When P in an interstitial position in beta-Si₃N₄ (in the energetically most favorable arrangement on its migration route) is calculated with DD-r²SCAN (remark: a rival form or path lies close; not checked against measurements), the relaxation volume at charge +1, Fermi level at the top of the valence band is 4.7 Å^3 and the relaxation volume in charge state +1 with the Fermi level at the conduction band minimum is 6.9 Å^3.

When Cu in an interstitial position in cubic GaP (in the energetically most favorable arrangement on its migration route) is calculated with r2SCAN (remark: not checked against measurements), the relaxation volume at charge +1, Fermi level at the top of the valence band is 8.9 Å^3 and the relaxation volume in charge state +1 with the Fermi level at the conduction band minimum is 5.9 Å^3.

When the complex formed by F incorporated on the O sublattice and Ti incorporated on the Hf sublattice in HfO₂ (Pca2₁) (most favourable atomic arrangement for each defect charge) is calculated with HSE06 (remark: not checked against measurements), the relaxation volume at charge +1, Fermi level at the top of the valence band is -3.6 Å^3, the relaxation volume in charge state +1 with the Fermi level at the conduction band minimum is -2.2 Å^3, the dE_f/dε_∥ ((001) biaxial strain, tension positive, charge state +1, EF = E_VBM) is 64 meV/% and the linear coefficient of E_f(ε) for uniaxial stress in the [100] direction, ε > 0 in tension, charge state +1, εF at the VBM is -18 meV/%.

We ran DD-r²SCAN on Ta in an interstitial position in hexagonal GaN (most favourable atomic arrangement for each defect charge) (remark: the same atoms are lower as another defect; not checked against measurements) and found that its relaxation volume at charge +2, Fermi level at the top of the valence band is 22.3 Å^3, its relaxation volume in charge state +2 with the Fermi level at the conduction band minimum is 34.4 Å^3, its dE_f/dε_∥ ((001) biaxial strain, tension positive, charge state +2, EF = E_VBM) is -464 meV/%, its lowest slope of formation energy vs. tensile strain among defect orientations, uniaxial stress along [100], charge +2, Fermi level at the valence band maximum is -165 meV/% and its strain coefficient of the formation energy (tension positive) for uniaxial loading along [100] with free lateral relaxation, most positive over orientations, charge +2, Fermi level at EV is -152 meV/%.

When Li in an interstitial position in wurtzite ZnO (most favourable atomic arrangement for each defect charge) is calculated with DD-r²SCAN (remark: not checked against measurements), the relaxation volume at charge +1, Fermi level at the top of the valence band is 5.7 Å^3, the relaxation volume in charge state +1 with the Fermi level at the conduction band minimum is 8.2 Å^3, the dE_f/dε_∥ ((001) biaxial strain, tension positive, charge state +1, EF = E_VBM) is -71 meV/% and the linear coefficient of E_f(ε) for uniaxial stress in the [100] direction, ε > 0 in tension, charge state +1, εF at the VBM is -20 meV/%.

We ran r2SCAN on the complex formed by C incorporated on the Al sublattice and F incorporated on the O sublattice in alpha-Al₂O₃ (most favourable atomic arrangement for each defect charge) (remark: not checked against measurements) and found that its relaxation volume at charge +1, Fermi level at the top of the valence band is 0.1 Å^3 and its relaxation volume in charge state +1 with the Fermi level at the conduction band minimum is 8.0 Å^3.

When N in an interstitial position in MnP-type NiSi (in the energetically most favorable arrangement on its migration route) is calculated with RPBE (remark: a rival form or path lies close; not checked against measurements), the trace of the relaxation volume tensor is 9.2 Å^3.

When a vacancy of Ca in CaF2 (Fm-3m) (in its lowest form at each charge) is calculated with DD-r²SCAN (remark: not checked against measurements), the relaxation volume at charge -2, Fermi level at the top of the valence band is 17.4 Å^3, the relaxation volume in charge state -2 with the Fermi level at the conduction band minimum is -5.3 Å^3, the dE_f/dε_∥ ((001) biaxial strain, tension positive, charge state -2, EF = E_VBM) is -147 meV/% and the linear coefficient of E_f(ε) for uniaxial stress in the [110] direction, ε > 0 in tension, charge state -2, εF at the VBM is -41 meV/%.

We ran HSE06 on Li in an interstitial position in zincblende InP (F4̄3m) (in the energetically most favorable arrangement on its migration route) (remark: the same calculation in r2SCAN missed its lab check) and found that its relaxation volume at charge +1, Fermi level at the top of the valence band is 8.0 Å^3 and its relaxation volume in charge state +1 with the Fermi level at the conduction band minimum is 22.2 Å^3.

We ran PBEsol on Fe incorporated on the Cu sublattice in theta-CuAl₂ (I4/mcm) (remark: not checked against measurements) and found that its trace of the relaxation volume tensor is -3.2 Å^3, its solute local moment is 0.0 Bohr magnetons, its defect-induced change in total magnetic moment is 0.0 Bohr magnetons, its dE_f/dε for biaxial strain in the (001) plane, tension positive is -1 meV/% and its ∂E_form/∂ε for [100] uniaxial loading with free lateral relaxation, tensile strain positive is 0 meV/%.

We ran DD-r²SCAN on P on Si's site next to a vacancy of C in 3C-SiC (F-43m) (in its lowest form at each charge) (remark: not checked against measurements) and found that its relaxation volume at charge +2, Fermi level at the top of the valence band is -1.5 Å^3, its relaxation volume in charge state +2 with the Fermi level at the conduction band minimum is -2.1 Å^3, its dE_f/dε_∥ ((001) biaxial strain, tension positive, charge state +2, EF = E_VBM) is 30 meV/%, its lowest slope of formation energy vs. tensile strain among defect orientations, uniaxial stress along [110], charge +2, Fermi level at the valence band maximum is -30 meV/% and its strain coefficient of the formation energy (tension positive) for uniaxial loading along [110] with free lateral relaxation, most positive over orientations, charge +2, Fermi level at EV is 62 meV/%.

When Co on Si's site in RhSi (Pnma) is calculated with r2SCAN, the relaxation volume in a 192-site supercell is 0.7 Å^3, the separation between the defect atom and its nearest Rh neighbour is 2.48 Å, the off-center displacement of the Co defect atom is 0.10 Å, the net atomic charge of the Co defect atom from Bader analysis is 0.37 e and the local magnetic moment of the Co defect atom, positive when parallel to the cell's total moment is 2.17 Bohr magnetons.